{"compound": "CsLiZnO2", "space_group": "I-4m2", "method": "MACE-MPA-0+D3(BJ) (machine-learned potential)", "lowest optical phonon at the zone centre (negative if imaginary) [cm⁻¹]": 57.88}